Crystal; Space group; Case; Theory; Remark; Surface energy [J/m²]
Zr4AuAg; P4/mmm; (1 0 1) facet, 12.5 Å film; DFT (PBEsol); -; 1.90
ordered Mg0.5Cd0.25Zn0.25O; I-42m; (1 0 0) facet, 11.8 Å film; hybrid DFT (HSE06); doubtful: it includes the strain energy of another functional's geometry; 2.52